Calculated properties

MgCdGa4O8 [F-43m] by HSE06 → calculated minimum vertical band gap 4.073 eV
NiTa₃ [P4/mmm, tetragonal] by r2SCAN → electronic density of states near the Fermi level (within about 0.2 eV) 0.945 states/eV per atom, Fermi velocity averaged over the Fermi surface 3.891 10⁵ m/s
PdCaTe [P6̄m2, hexagonal] by PBEsol → ρ_calc 6.390 g/cm³, mean nearest-neighbor separation 2.832 angstrom, length of lattice vector a 4.501 angstrom, c-axis length 4.060 angstrom, mean distance between the calcium site and the 12 closest atoms 3.298 angstrom
ScBa₂O₃Cl [P4/nmm, tetragonal] by r2SCAN (remark: without LO-TO splitting) → maximum zone-center phonon frequency (no LO-TO splitting) 623 cm⁻¹